Calculated properties

Crystal, Space group, Method, Remark, Result
Mg2SnGeN4, Pmn21, G0W0 with spin-orbit coupling, -, calculated energy gap 3.09 eV
orthorhombic MgGeN2, Pna21, r2SCAN+rVV10, -, volume per atom 11.7 Å³/atom
Ni2BiBP2O10, "P2_1/m, monoclinic", r2SCAN+U, without scattering by spins, "κph,a (300 K, r2SCAN+U BTE) 3.53 W m-1 K-1; b-axis lattice thermal conductivity κl at T = 300 K from Boltzmann transport theory at the r²SCAN+U level 2.38 W m-1 K-1; phonon thermal conductivity in the c direction at 300 K from the BTE with r2SCAN+U force constants 3.43 W m-1 K-1; largest eigenvalue of κ_lat (r2SCAN+U, phonon BTE, T = 300 K) 3.65 W m-1 K-1; average κL at 300 K without isotope scattering (r2SCAN+U, phonon BTE) 3.15 W m-1 K-1"
hexagonal WSi2, P6222, r2SCAN, -, highest principal lattice thermal conductivity (LTC) at 300 K from an r2SCAN phonon BTE calculation 17.89 W m-1 K-1